Simulation summary

rutile cell of 8 TiO2 formula units with 2 Ti replaced with Y and 1 O atom removed, coherent epitaxial (101) film on SnO2, most stable of the arrangements tested, P1 structure, in the ideal rutile frame; PBEsol (remark: not checked against measurements; undoped rutile TiO2 comes out much too soft; includes local shifts around the defects); mean polar displacement of Ti along a: 0.083 Å; mean polar displacement of Ti along b: 0.083 Å; mean polar displacement of Ti along c: 0.003 Å; ionic polarization from formal charges: 9.8 μC/cm²
perovskite SrTiO3 with 1 Ti vacancy and 2 O vacancies in 8 formula units, lowest arrangement found, stress-free, space group P1, pseudocubic axes a ≤ b ≤ c; r²SCAN+rVV10 (remark: not checked against measurements; omits the quantum motion that keeps real SrTiO3 non-polar; includes local shifts around the defects); mean polar displacement of Ti along a: 0.042 Å; mean polar displacement of Ti along b: 0.061 Å; mean polar displacement of Ti along c: 0.032 Å
superlattice built from repeated rutile TiO2/SnO2 (101) bilayers, repeated bilayer of 1 and 1 cation planes, free of stress, Pc, expressed in the ideal rutile basis; PBEsol (remark: not checked against measurements; undoped rutile TiO2 comes out much too soft); mean polar displacement of Ti along a: 0.130 Å; mean polar displacement of Ti along b: 0.000 Å; mean polar displacement of Ti along c: 0.061 Å
perovskite CaTiO3, (001) film at -1% biaxial strain, space group Pm, pseudocubic axes a ≤ b; r²SCAN+rVV10 (remark: not checked against measurements; functionals disagree on whether it's polar); mean polar displacement of Ti along a: 0.000 Å; mean polar displacement of Ti along b: 0.001 Å; mean polar displacement of Ti along c: 0.044 Å
perovskite-structured BaTiO3, epitaxial (001) film, in-plane biaxial strain of +3%, orthorhombic Amm2, pseudocubic a ≤ b; PBEsol (remark: not checked against measurements); mean polar displacement of Ti along a: 0.179 Å; mean polar displacement of Ti along b: 0.179 Å; mean polar displacement of Ti along c: 0.000 Å
perovskite-type SrTiO3 in which gallium replaces 1 of the titanium atoms and fluorine replaces 1 of the oxygen atoms in 4 formula units, most stable of the arrangements considered, mechanically free, symmetry Pm, pseudocubic a, b, c from shortest to longest; LDA (remark: not checked against measurements; omits the quantum motion that keeps real SrTiO3 non-polar; includes local shifts around the defects); mean polar displacement of Ti along a: 0.011 Å; mean polar displacement of Ti along b: 0.000 Å; mean polar displacement of Ti along c: 0.082 Å
rutile cell of 8 TiO2 formula units with 2 Ti replaced with Y and 1 O atom removed, most stable configuration found, (001)-oriented film, -2% in-plane biaxial strain, Imm2 symmetry, axes of the ideal rutile cell (a ≤ b); PBEsol (remark: not checked against measurements; undoped rutile TiO2 comes out much too soft; includes local shifts around the defects); mean polar displacement of Ti along a: 0.085 Å; mean polar displacement of Ti along b: 0.085 Å; mean polar displacement of Ti along c: 0.000 Å; ionic polarization from formal charges: 12.2 μC/cm²
rutile cell of 8 TiO2 formula units with 2 Ti replaced with La and 1 O atom removed, (110) film, -2% biaxial misfit strain, most stable of the configurations tested, P1 phase, ideal rutile frame with a ≤ b; PBEsol (remark: not checked against measurements; the rutile cell is probably only metastable; the rutile cell is partly reconstructed; for one orientation of the dopants; undoped rutile TiO2 comes out much too soft; includes local shifts around the defects); mean polar displacement of Ti along a: 0.045 Å; mean polar displacement of Ti along b: 0.029 Å; mean polar displacement of Ti along c: 0.008 Å; ionic polarization from formal charges: 6.7 μC/cm²
rutile cell of 16 TiO2 formula units with 2 Ti replaced with Al and 1 O atom removed, coherent epitaxial (101) film on SnO2, most stable of the arrangements tested, P1 structure, in the ideal rutile frame; LDA (remark: not checked against measurements; the rutile cell can't hold a distortion that may lower it; for one orientation of the dopants; undoped rutile TiO2 comes out much too soft; includes local shifts around the defects); mean polar displacement of Ti along a: 0.018 Å; mean polar displacement of Ti along b: 0.027 Å; mean polar displacement of Ti along c: 0.065 Å; ionic polarization from formal charges: 13.0 μC/cm²
SrTiO3 (perovskite, 4 f.u. cell, 1 Ba in place of Sr), film orientation: (110), biaxial strain: +2%, SG: Pm, axes: pseudocubic, a ≤ b; LDA (remark: not checked against measurements; for one orientation of the dopants; omits the quantum motion that keeps real SrTiO3 non-polar; includes local shifts around the defects); mean polar displacement of Ti along a: 0.050 Å; mean polar displacement of Ti along b: 0.050 Å; mean polar displacement of Ti along c: 0.118 Å
rutile TiO2 with 1 Bi for Ti and 1 F for O in 8 formula units, lowest arrangement found, stress-free, space group Cm, the ideal rutile cell's axes a ≤ b; r²SCAN+rVV10 (remark: not checked against measurements; undoped rutile TiO2 comes out much too soft; includes local shifts around the defects); mean polar displacement of Ti along a: 0.020 Å; mean polar displacement of Ti along b: 0.020 Å; mean polar displacement of Ti along c: 0.004 Å; ionic polarization from formal charges: 2.8 μC/cm²
perovskite BaTiO3 with 2 Hf for Ti in 8 formula units, one quasi-random cell, stress-free, space group Cm, pseudocubic axes a ≤ b ≤ c; LDA (remark: not checked against measurements; includes local shifts around the defects); mean polar displacement of Ti along a: 0.061 Å; mean polar displacement of Ti along b: 0.061 Å; mean polar displacement of Ti along c: 0.151 Å
anatase TiO2:Al,Cl (1 Al replacing Ti, 1 Cl replacing O, 8-formula-unit cell), lowest-energy config. found, stress σ = 0, s.g. P1, ideal anatase axes a ≤ b; PBEsol (remark: not checked against measurements; includes local shifts around the defects); mean polar displacement of Ti along a: 0.044 Å; mean polar displacement of Ti along b: 0.020 Å; mean polar displacement of Ti along c: 0.049 Å
anatase TiO2:Mg (1 Mg replacing Ti, 1 O vacancy, 12-formula-unit cell), lowest-energy config. found, stress σ = 0, s.g. P1, ideal anatase axes a ≤ b; LDA (remark: not checked against measurements; an anion lies between two sites, so this means little; includes local shifts around the defects); mean polar displacement of Ti along a: 0.004 Å; mean polar displacement of Ti along b: 0.069 Å; mean polar displacement of Ti along c: 0.051 Å; ionic polarization from formal charges: 14.0 μC/cm²
rutile TiO2, (100) film at +3% biaxial strain, space group Pnn2, the ideal rutile cell's axes; PBEsol (remark: not checked against measurements; undoped rutile TiO2 comes out much too soft); mean polar displacement of Ti along a: 0.000 Å; mean polar displacement of Ti along b: 0.000 Å; mean polar displacement of Ti along c: 0.155 Å
(111)-oriented SrTiO3/LaScO3 perovskite superlattice, P1 phase, stress-free 2/2 cation-layer sequence, a ≤ b ≤ c along the pseudocubic axes; PBEsol (remark: not checked against measurements; omits the quantum motion that keeps real SrTiO3 non-polar); mean polar displacement of Ti along a: 0.037 Å; mean polar displacement of Ti along b: 0.059 Å; mean polar displacement of Ti along c: 0.013 Å
rutile cell of 16 TiO2 formula units with 2 Ti replaced with Al and 1 O atom removed, most energetically favorable configuration examined, (001) film with +2% biaxial misfit strain, symmetry Cm, ideal rutile parent-cell axes a ≤ b; r²SCAN+rVV10 (remark: not checked against measurements; the rutile cell can't hold a distortion that may lower it; undoped rutile TiO2 comes out much too soft; includes local shifts around the defects); mean polar displacement of Ti along a: 0.022 Å; mean polar displacement of Ti along b: 0.022 Å; mean polar displacement of Ti along c: 0.019 Å
Y/Ta co-substituted anatase TiO2 with 1 Y and 1 Ta on the Ti sublattice per 8 f.u., lowest-energy config. found, stress σ = 0, s.g. P1, ideal anatase axes a ≤ b; LDA (remark: not checked against measurements; includes local shifts around the defects); mean polar displacement of Ti along a: 0.012 Å; mean polar displacement of Ti along b: 0.002 Å; mean polar displacement of Ti along c: 0.058 Å
CaTiO3 perovskite containing 1 calcium vacancy and 1 oxygen vacancy per 8 formula units, minimum-energy configuration among those sampled, fully optimized, P1 symmetry, a ≤ b ≤ c in pseudocubic notation; PBEsol (remark: not checked against measurements; functionals give different space groups; includes local shifts around the defects); mean polar displacement of Ti along a: 0.036 Å; mean polar displacement of Ti along b: 0.113 Å; mean polar displacement of Ti along c: 0.001 Å
TiO2:B,F (rutile, 1 B_Ti + 1 F_O in 8 f.u.), most stable configuration found, cell and ions fully relaxed, P1 symmetry, ideal rutile axes (a ≤ b); r²SCAN+rVV10 (remark: not checked against measurements; undoped rutile TiO2 comes out much too soft; includes local shifts around the defects); mean polar displacement of Ti along a: 0.009 Å; mean polar displacement of Ti along b: 0.022 Å; mean polar displacement of Ti along c: 0.061 Å
CaTiO3 (perovskite, 8 f.u. cell, 5 Sn in place of Ti), single stress-free SQS cell, P1, axes a_pc ≤ b_pc ≤ c_pc; r²SCAN+rVV10 (remark: not checked against measurements; includes local shifts around the defects); mean polar displacement of Ti along a: 0.058 Å; mean polar displacement of Ti along b: 0.000 Å; mean polar displacement of Ti along c: 0.062 Å; ionic polarization from formal charges: 4.9 μC/cm²
rutile TiO2 with 1 Ti replaced by Zr in a supercell of 8 formula units, (110) film at -2% biaxial strain, space group Imm2, the ideal rutile cell's axes a ≤ b; r²SCAN+rVV10 (remark: not checked against measurements; for one orientation of the dopants; undoped rutile TiO2 comes out much too soft; includes local shifts around the defects); mean polar displacement of Ti along a: 0.018 Å; mean polar displacement of Ti along b: 0.018 Å; mean polar displacement of Ti along c: 0.000 Å; ionic polarization from formal charges: 0.7 μC/cm²
rutile-type TiO2 with 1 Ca and 2 Ta substituted on the Ti sublattice per 16-formula-unit cell, most stable configuration found, cell and ions fully relaxed, P1 symmetry, ideal rutile axes (a ≤ b); r²SCAN+rVV10 (remark: not checked against measurements; the rutile cell can't hold a distortion that may lower it; functionals disagree on how polar it is; undoped rutile TiO2 comes out much too soft; includes local shifts around the defects); mean polar displacement of Ti along a: 0.027 Å; mean polar displacement of Ti along b: 0.025 Å; mean polar displacement of Ti along c: 0.029 Å
anatase TiO2:Er,F (1 Er replacing Ti, 1 F replacing O, 8-formula-unit cell), stress-free Cm phase, most stable arrangement tested, ideal anatase frame with a ≤ b; PBEsol (remark: not checked against measurements; functionals disagree on whether it's polar; includes local shifts around the defects); mean polar displacement of Ti along a: 0.005 Å; mean polar displacement of Ti along b: 0.000 Å; mean polar displacement of Ti along c: 0.050 Å